Relaxed structures from a DFT study of O2 adsorbed on Si-terminated tetragonal MoSi2(112) precovered with 7.3 O per nm²

They can include metastable forms and reference structures, such as a clean host or a free molecule. Learned potentials proposed many of the starting structures, and made any amorphous part.

A slab (Mo24O11Si60), relaxed in rev-vdW-DF2 with the first 48 atoms held:
95
Lattice="12.8556 0 0 -3.222 9.6417 0 0 0 22.5" pbc="T T F"
Si 3.178 3.18 6
Si 9.606 3.18 6
Si -0.039 6.394 6
Si 6.389 6.394 6
Si 3.172 9.608 6
Si 9.6 9.608 6
Si 5.609 2.397 6.673
Si 12.036 2.397 6.673
Si 2.392 5.611 6.673
Si 8.82 5.611 6.673
Si -0.825 8.825 6.673
Si 5.603 8.825 6.673
Mo 1.581 1.583 7.321
Mo 8.009 1.583 7.321
Mo 4.793 4.797 7.321
Mo 11.22 4.797 7.321
Mo 1.576 8.011 7.321
Mo 8.004 8.011 7.321
Si 3.982 0.769 7.968
Si 10.41 0.769 7.968
Si 0.765 3.983 7.968
Si 7.193 3.983 7.968
Si 3.977 7.197 7.968
Si 10.404 7.197 7.968
Si 3.196 3.199 8.641
Si 9.624 3.199 8.641
Si -0.02 6.413 8.641
Si 6.407 6.413 8.641
Si 3.191 9.627 8.641
Si 9.619 9.627 8.641
Mo 5.597 2.385 9.289
Mo 12.024 2.385 9.289
Mo 2.38 5.599 9.289
Mo 8.808 5.599 9.289
Mo -0.836 8.813 9.289
Mo 5.591 8.813 9.289
Si 1.57 1.571 9.937
Si 7.997 1.571 9.937
Si 4.781 4.785 9.937
Si 11.209 4.785 9.937
Si 1.564 7.999 9.937
Si 7.992 7.999 9.937
Si 4 0.787 10.609
Si 10.428 0.787 10.609
Si 0.784 4.001 10.609
Si 7.212 4.001 10.609
Si 3.995 7.215 10.609
Si 10.423 7.215 10.609
Mo 9.59 3.192 11.221
Mo 6.383 6.412 11.227
Mo 3.208 3.209 11.341
Mo -0.029 6.412 11.311
Mo 3.185 9.627 11.261
Mo 9.632 9.597 11.28
Si 12.067 2.347 11.827
Si 5.588 2.378 11.92
Si 2.37 5.628 11.926
Si 5.617 8.802 11.937
Si 8.752 5.553 11.995
Si -0.854 8.792 11.997
Si 11.161 4.769 12.505
Si 7.999 7.997 12.485
Si 1.6 8.092 12.537
Si 1.606 1.582 12.585
Si 8.126 1.709 12.635
Si 4.863 4.906 12.606
Mo 10.487 0.802 13.096
Mo 0.706 3.966 13.136
Mo 3.98 0.722 13.249
Mo 7.142 4.002 13.17
Mo 3.993 7.249 13.234
Mo 10.405 7.162 13.244
Si 6.368 0.321 13.737
Si 3.04 3.265 13.826
Si -0.291 6.16 13.939
Si 9.176 9.346 14.078
Si 11.674 2.665 14.16
Si 8.883 5.443 14.63
Si 2.378 6.082 14.6
Si 6.011 6.924 14.615
Si 5.757 2.586 14.676
Si -1.332 8.819 14.703
O 4.168 9.056 14.712
O 7.155 5.729 14.834
O 4.077 2.504 14.898
O 2.315 4.41 14.86
Si 9.036 0.053 14.962
O 0.107 9.46 15.016
O 0.869 6.581 15.105
O 0.676 0.19 15.261
Si 8.133 2.891 15.399
O 6.351 8.207 15.621
O 9.089 4.214 15.814
O 8.786 1.423 15.899
O 6.577 2.75 16.117
